First-principles data

Within PBEsol, Al2Cl3F3 (No. 69) (remark: doubtful: the cell and its end members may not have kept one structure) is found to have a mixing energy relative to AlF3 and AlCl3 in the Pm-3m structure of 78.33 meV/atom.
Al2Cl5F (No. 139) was studied in PBEsol (remark: doubtful: the cell and its end members may not have kept one structure), where its mixing energy relative to AlF3 and AlCl3 in the Pm-3m structure equals 67.37 meV/atom.